the IrPd$_2$NiGe$_2$(001) surface [No. 115] (6.4 Å thick film) was studied in optB88-vdW (remark: doubtful: it includes the strain energy of another functional's geometry), where its specific surface energy equals 1.34 J m-2.

Within MACE-MPA-0 (machine-learned potential), the InGaS$_3$(010) surface [No. 8] (5.8 Å thick film) is found to have a specific surface energy of 0.36 J m-2.

the ordered ZnS$_{0.5}$Se$_{0.5}$(11-20) surface [No. 160] (3.9 Å thick film) was studied in PBE+D3(BJ) (remark: doubtful: it includes the strain energy of another functional's geometry), where its specific surface energy equals 0.50 J m-2.

Within PBEsol, the hcp Pd(10-10) surface [No. 194] (14.1 Å thick film) is found to have a specific surface energy of 1.68 J m-2. Experimentally, Pd (fcc, Fm-3m) has a mean surface energy of 2.1 J/m².

the wurtzite AlP(10-10) surface (16.7 Å thick film) was studied in PBEsol (remark: doubtful: it includes the strain energy of another functional's geometry), where its specific surface energy equals 0.88 J m-2.

Within SevenNet-0 (machine-learned potential), the B2 NiAl(110) surface [No. 221] (18.2 Å thick film) is found to have a specific surface energy of 1.07 J m-2.

The (001) surface of Na2S [Pnma] (12.5 Å film) was studied in PBE (remark: doubtful: it includes the strain energy of another functional's geometry), where its specific surface energy equals 0.38 J m-2.

Within PBE, the cubic Rb$_2$S(111) surface (9.0 Å thick film) is found to have a specific surface energy of 0.15 J m-2.

Within PET-OMat-S (machine-learned potential), the Co$_2$PBr(11-20) surface [No. 187] (8.1 Å thick film) is found to have a specific surface energy of 0.59 J m-2.

Within PBE, the (100) surface of PtNiGeSi [P21] (14.6 Å film) is found to have a specific surface energy of 0.60 J m-2.

the MnCoSi(100) surface [No. 62] (5.6 Å thick film) was studied in MACE-MPA-0 (machine-learned potential), where its specific surface energy equals 2.22 J m-2.

Within SevenNet-l3i5 (machine-learned potential), the TiNbCu$_2$(100) surface [No. 10] (14.4 Å thick film) is found to have a specific surface energy of 1.90 J m-2.